DFT results

Crystal; Case; Functional; Minimum P-In distance between adsorbate P and surface In [Å]; Largest P-H bond length change, adsorbed minus free molecule [Å]
adsorbed PH3 on clean InAs(110); coverage 0.64 per nm², intact; r2SCAN+rVV10; 2.76; -0.010